DFT results

r2SCAN predicts that the tetragonal PtAlSi(101) surface [#131] has a work function Φ of 4.7 eV.